DFT results

GAM run on SrSiBi2O8 (P-3, no. 147) (remark: doubtful: the cell is unstable against strain in DFT) finished: C11 = 60.56 GPa, C12 = 26.24 GPa, C13 = 40.79 GPa, C33 = -35.23 GPa, C44 = 26.89 GPa
CHGNet 0.3.0 (machine-learned potential) run on potassium pentafluoromanganate(III) (P4/mmm, no. 123) (remark: not the ground state) finished: C11 = 31.50 GPa, C12 = 4.39 GPa, C13 = 8.65 GPa, C33 = 72.57 GPa, C44 = -5.95 GPa, highest Γ-point phonon frequency of the simulation cell = 419.4 1/cm
DFT-PBEsol run on Ta2Nb2C3 (R-3m, no. 166) (remark: doubtful: the cell is unstable against strain in DFT) finished: C11 = 495.3 GPa, C12 = 210.8 GPa, C13 = 157.8 GPa, C33 = 504.1 GPa, C44 = -126.5 GPa
DFT-PBEsol run on SrNi4O8 (R-3m, no. 166) (remark: doubtful: the cell is unstable against strain in DFT) finished: C11 = 144.5 GPa, C12 = 158.7 GPa, C13 = 37.76 GPa, C33 = 117.8 GPa, C44 = 7.24 GPa
PET-MAD-S 1.6 (machine-learned potential) run on CaCu4Zn4 (I4/m, no. 87) (remark: doubtful: the cell is unstable against strain in DFT) finished: C11 = 86.12 GPa, C12 = 95.39 GPa, C13 = 35.52 GPa, C33 = 178.6 GPa, C44 = 15.09 GPa
MACE-MPA-0 (machine-learned potential) run on HfZrTiSiO8 (I-4, no. 82) finished: C11 = 331.7 GPa, C12 = 205.7 GPa, C13 = 122.5 GPa, C33 = 266.4 GPa, C44 = 22.49 GPa, highest Γ-point phonon frequency of the simulation cell = 790.5 1/cm
SevenNet-l3i5 (machine-learned potential) run on CsNa5Bi2 (P3m1, no. 156) (remark: doubtful: it relaxed to a cell whose proportions differ from the given one's by over 8%) finished: C11 = 24.40 GPa, C12 = 9.83 GPa, C13 = 8.11 GPa, C33 = 34.16 GPa, C44 = -0.12 GPa
EAM (force field) run on Ti8Ta6Al (R-3, no. 148) finished: C11 = 171.6 GPa, C12 = 92.77 GPa, C13 = 77.70 GPa, C33 = 180.1 GPa, C44 = 2.85 GPa